{"formula": "F6FeMnNi", "sg": "Cm", "xc": "r2SCAN+U", "crystallographic density Dx [g/cm³]": 4.21}
{"formula": "Mo3S4", "sg": "P-1", "experiment": "Mo3S4 (R-3): density = 5.2 g/cm³ (X-ray density from lattice parameters)", "xc": "r²SCAN", "crystallographic density Dx [g/cm³]": 6.07, "energy relative to competing phases [meV per atom]": 75, "cohesive energy Ec [eV atom⁻¹]": 4.86, "density of states at the Fermi energy [per eV per atom]": 0.34}
{"formula": "B2LaN3", "sg": "P-62m", "xc": "r²SCAN", "crystallographic density Dx [g/cm³]": 4.88, "energy relative to competing phases [meV per atom]": 16, "cohesive energy Ec [eV atom⁻¹]": 6.60}
{"formula": "FeSn3Zr5", "sg": "P6_3/mcm", "xc": "r²SCAN", "crystallographic density Dx [g/cm³]": 7.55, "energy relative to competing phases [meV per atom]": 26, "cohesive energy Ec [eV atom⁻¹]": 5.31, "density of states at the Fermi energy [per eV per atom]": 0.59}
{"formula": "quartz-type boron phosphate", "experiment": "density = 3.05 g/cm³ (high-pressure trigonal, quartz form, experimental density)", "xc": "r²SCAN", "crystallographic density Dx [g/cm³]": 3.06, "energy relative to competing phases [meV per atom]": 27, "cohesive energy Ec [eV atom⁻¹]": 5.94}
{"formula": "ThFe3Al2", "sg": "P6/mmm", "xc": "r²SCAN", "crystallographic density Dx [g/cm³]": 7.64, "cohesive energy Ec [eV atom⁻¹]": 4.72, "density of states at the Fermi energy [per eV per atom]": 0.678}
{"formula": "chalcopyrite silver gallium sulfide", "experiment": "density = 4.58 g/cm³", "xc": "GGA-PBE", "crystallographic density Dx [g/cm³]": 4.53, "energy relative to competing phases [meV per atom]": -73, "cohesive energy Ec [eV atom⁻¹]": 3.34}
{"formula": "FeLu3O6", "sg": "Amm2", "xc": "r²SCAN", "crystallographic density Dx [g/cm³]": 9.18, "energy relative to competing phases [meV per atom]": 26, "cohesive energy Ec [eV atom⁻¹]": 6.76}
{"formula": "manganese ferrite", "sg": "I-42d", "experiment": "MnFe2O4 (spinel, Fd-3m): density = 5 g/cm³ (X-ray density)", "xc": "r2SCAN+U", "crystallographic density Dx [g/cm³]": 4.25}
{"formula": "KPt2ScTe6", "sg": "P-31m", "xc": "r2SCAN+rVV10", "crystallographic density Dx [g/cm³]": 6.17, "cohesive energy Ec [eV atom⁻¹]": 3.96}
{"formula": "RbH2PO4", "sg": "I-42d", "experiment": "density = 2.8 g/cm³ (tetragonal, single crystal, 298 K)", "xc": "r²SCAN", "crystallographic density Dx [g/cm³]": 2.91, "energy relative to competing phases [meV per atom]": 10, "cohesive energy Ec [eV atom⁻¹]": 4.47}
{"formula": "Bi2O(SO4)Cl2", "sg": "C2/c", "xc": "r²SCAN", "crystallographic density Dx [g/cm³]": 5.69, "energy relative to competing phases [meV per atom]": 68, "cohesive energy Ec [eV atom⁻¹]": 3.77}
{"formula": "D019 Ir3Mo", "xc": "GGA-PBE", "crystallographic density Dx [g/cm³]": 19.07, "energy relative to competing phases [meV per atom]": -176, "cohesive energy Ec [eV atom⁻¹]": 7.42, "density of states at the Fermi energy [per eV per atom]": 0.57}
{"formula": "HgZnPo2", "sg": "P3221", "case": "no spin", "xc": "r2SCAN+rVV10", "crystallographic density Dx [g/cm³]": 9.28, "cohesive energy Ec [eV atom⁻¹]": 1.93}
{"formula": "F3KPd", "sg": "Fd-3m", "experiment": "F3KPd (orthorhombic, GdFeO3 type, Pnma): density = 4.4 g/cm³ (calculated from X-ray cell)", "xc": "r²SCAN", "crystallographic density Dx [g/cm³]": 3.97, "cohesive energy Ec [eV atom⁻¹]": 3.52}
{"formula": "CsKRb2S4", "sg": "C2", "xc": "r2SCAN+rVV10", "crystallographic density Dx [g/cm³]": 2.74, "energy relative to competing phases [meV per atom]": 23, "cohesive energy Ec [eV atom⁻¹]": 3.06}